Computed values

Formula  Symmetry  System  Method  Remark  Result
RhCo2Ni2Al5  P4/mmm  (110) surface, 8.1 Å film  PBEsol  -  N(E) within ~0.2 eV of E$_F$ 0.557 states/eV per atom; spin polarisation near the Fermi level -4.96 %; highest spin moment of any atom 0.409 μB
pyrochlore In$_2$Ir$_2$O$_7$  -  -  PBEsol  -  volume 11 Å³/atom
HgZn5S3Se3  Pm  neutral Hg-on-S antisite (next to 4 Zn), 24-atom cell, from the pure elements  PET-MAD-S 1.6 (machine-learned potential)  -  formation energy 4.0 eV
Cd$_4$S$_3$Se(010) surface  C2/m, monoclinic  t$_{film}$ = 9.6 Å  BEEF-vdW  -  N(E) within ~0.2 eV of E$_F$ 0.168 states/eV per atom
TiNb$_2$Mo(110) surface  Fm$\bar{3}$m, cubic  t$_{film}$ = 9.1 Å  HSE06  -  computed band gap 0.0 eV
Pd$_5$ZnP  P4/mmm, tetragonal  S substituting for P, 1 out of 4  vdW-DF2  doubtful: it includes the strain energy of another functional's geometry  substitutional energy 0.7 eV
Y$_2$Au$_2$ZnHg$_2$  Cm, monoclinic  -  PBEsol  -  N(E) within ~0.4 eV of E$_F$ 0.524 states/eV per atom; mixing energy relative to Y$_2$Au$_2$Zn$_3$ and Y$_2$Au$_2$Hg$_3$ in the C2/m structure -4.913 meV per atom
Mo2GeSi3  P4mm  (110) surface, 6.8 Å film  r²SCAN  -  N(E) within ~0.2 eV of E$_F$ 0.638 states/eV per atom